Calculations on Cu at the coincidence interface of Rh(111) with Ti(0001) (substituting on the most open Rh site, one solute atom per 1.00 nm², matched at 16:13 surface cells, rotated by 13.9°, Ti strained by 1.6% and 1.6%) with DFT (r2SCAN) (remark: not checked against measurements; an idealized interface, with no sites tried inside the Ti; a lower structure may exist) yield a segregation energy ΔE_seg from a bulk Rh substitutional site (negative if bound) of 0.18 eV.

Calculations on the reaction SiFI* → SiI* + F* on Si/Ti-terminated C54-TiSi2(131) (axes a < b < c) with harmonic transition-state theory on rev-vdW-DF2 (remark: this method missed its lab check on barriers) yield a log10 of the backward rate constant in site⁻¹ s⁻¹ at 300 °C and unit coverages of 5.8.

With DD-r²SCAN, we obtain for B replacing Si neighboring P replacing Si in disilicon dinitride oxide (space group No. 36) (in its lowest form at each charge) (remark: its two charges lie on unlike sites or axes; not checked against measurements) a (+1/0) thermodynamic transition level above the valence band edge of 1.20 eV, a shift per unit pressure of the (+1/0) defect level measured from the valence band edge, ET − EV of 57 meV/GPa and a pressure coefficient of EC − ε(+1/0) of 6 meV/GPa.

With rev-vdW-DF2, we obtain for Si3H8 adsorbed on the Si-terminated (10-12) face of TaSi2 after preadsorption of 7.9 CH3 species per nm² (1.53 nm² cell) (remark: the surface itself rearranges; the layer rearranges into a lower form than its reference; an adsorbed state may be short-lived; it may split as it lands; the layer has a lower arrangement that the search missed) a length of the longest Si-H bond within the adsorbed species of 1.50 Å and a Si–Si bond distance in the adsorbate of 2.35 Å.

With DD-RSH-CAM, we obtain for an interstitial W atom in GaAl3P4 (space group No. 215) (an ordered alloy) (remark: a lower state may be missing; this method missed its lab check on levels) an emission bandwidth at 300 K for hole capture by a center of charge 0 of 0.23 eV.

Calculations on the recoil ejection of HfCl from the surface of hydroxylated monoclinic HfO2(-111), with 2.3 terminal OH and 2.3 bridging OH per nm², then modified (OH replaced by Cl: 3.1 per nm²) (kick along the outward normal to the group HfCl as a whole with ligands that it shared with its neighbours, which has 6 Hf-O, 1 Hf-Cl and 1 Cl-Hf bonds to the surface and whose Hf lies 2.51 Å below the highest atom, 1.31 nm² cell at 0 K, one trajectory after a recoil of 24.47 eV, the departing fragment being the kicked atoms with any ligands that hung on them, less any that have broken away) with r²SCAN molecular dynamics yield an E⊥ of the departing fragment at 11.8 fs of 22.44 eV, an E⊥ of the departing fragment at 22.3 fs of 19.86 eV, an E⊥ of the departing fragment at 35.8 fs of 16.93 eV, an E⊥ of the departing fragment at 47.8 fs of 14.68 eV, an E⊥ of the departing fragment at 62.8 fs of 12.54 eV and an E⊥ of the departing fragment at 77.8 fs of 10.66 eV.

Calculations on an O vacancy with added NH near the interface of amorphous La2O3 on amorphous SiO2 (0.5 Å into the amorphous La2O3 from interface 1) with DFT (r2SCAN) (remark: one site in one model; not checked against measurements) yield a passivation energy relative to N2 and H2 molecular reservoirs (negative = exothermic), EF at midgap of amorphous La2O3 of -2.72 eV and an energy of the passivation reaction with NH3 that releases H2 (negative = exothermic), EF at midgap of amorphous La2O3 of -1.73 eV.

Calculations on Mg replacing In neighboring Zr replacing In in bixbyite diindium trioxide (space group No. 206) (charge +1, spin 1/2, on the In site with 6 O at a mean 2.18 Å and the In site with 6 O at a mean 2.19 Å, about C1 symmetry, nucleus: In with 6 O at 2.12 to 2.32 Å, 4.82 Å from the atom with the most spin) with hybrid DFT (HSE06) yield an e²Qq/h of ¹¹⁵In of -93.3 MHz, an asymmetry of the EFG tensor of 0.76, a site spin magnetisation (Voronoi-cell integration) of 0.000 electrons, an integrated s spin density inside the atomic PAW sphere of -0.002 electrons, an integrated p spin density inside the atomic PAW sphere of -0.001 electrons and an integrated d spin density inside the atomic PAW sphere of 0.002 electrons.